RuCo2Si6 (space group Immm) was studied in RPBE (remark: doubtful: it includes the strain energy of another functional's geometry), where its formation energy from the elements equals -0.33 eV/atom. CuAgN (space group P-6m2) was studied in PBEsol, where its formation energy from the elements equals 0.57 eV/atom. WMo3N2 (space group C2/m) was studied in PET-OMat-S (machine-learned potential), where its formation energy from the elements equals -0.24 eV/atom. Within PBEsol, Al2BiLaO6 (space group P4/mmm) (remark: doubtful: it includes the strain energy of another functional's geometry) is found to have a formation energy from the elements of -2.73 eV/atom. Mg14AlSb (space group P-6m2) was studied in optB88-vdW (remark: doubtful: it includes the strain energy of another functional's geometry), where its formation energy from the elements equals -0.02 eV/atom. HfAl2SrO6 (space group R32) was studied in revPBE (remark: doubtful: it includes the strain energy of another functional's geometry), where its formation energy from the elements equals -2.75 eV/atom. NiAuPtFe (space group Pmmm) was studied in r2SCAN (remark: not the ground state; doubtful: it includes the strain energy of another functional's geometry), where its formation energy from the elements equals -0.09 eV/atom. NiCoRuSi6 (space group I4mm) was studied in optB86b-vdW (remark: doubtful: it includes the strain energy of another functional's geometry), where its formation energy from the elements equals -0.35 eV/atom. InGa3Sb4 (space group R3m) was studied in WC, where its formation energy from the elements equals -0.10 eV/atom. Within PBE, AlMn3 (space group I4/mmm) (remark: doubtful: it includes the strain energy of another functional's geometry) is found to have a formation energy from the elements of -0.15 eV/atom. CuLi2ClBr2 (space group P3m1) was studied in rSCAN (remark: doubtful: it includes the strain energy of another functional's geometry), where its formation energy from the elements equals -1.35 eV/atom. LaSc2AlN4 (space group I-4m2) was studied in PBE, where its formation energy from the elements equals -1.17 eV/atom. SbAlPAs (space group Pmm2) was studied in PBEsol, where its formation energy from the elements equals -0.05 eV/atom. TaSiC2 (space group P63mc) was studied in r2SCAN (remark: doubtful: it includes the strain energy of another functional's geometry), where its formation energy from the elements equals -0.01 eV/atom. CuCaOS (space group Pmmm) was studied in SevenNet-0 (machine-learned potential), where its formation energy from the elements equals -1.20 eV/atom. NbTaAs2 (space group Imm2) was studied in rSCAN, where its formation energy from the elements equals -0.73 eV/atom.